Simulation summary

a shorted capacitor of polar (Pca21) Hf0.5Zr0.5O2 (001) between W(110) electrodes, 8 cation planes thick, ordered alloy, bcc W strained to fit the film, abrupt single-domain model, polarization counted from cubic fluorite, polarized from bottom to top, with one added H atom between cation planes 6 and 7 from the bottom, one per 79 Å², neutral cell | PBEsol on r²SCAN+rVV10 geometries (remark: not checked against measurements) | formation energy of the added H, relative to H2 at 0 K, uncorrected: 0.72 eV
wurtzite Al0.67Sc0.33N(0001) film sandwiched between two Pt(111) electrodes under short-circuit boundary conditions, 8 cation planes thick, ordered alloy with zigzag chains of the rarer cation, fcc Pt strained to fit the film, abrupt single-domain model, polarized from bottom to top, with one added H atom in the layer of cation plane 7 from the bottom, one per 55 Å², neutral cell | RPBE on r²SCAN+rVV10 geometries (remark: not checked against measurements) | formation energy of the added H, relative to H2 at 0 K, uncorrected: 0.43 eV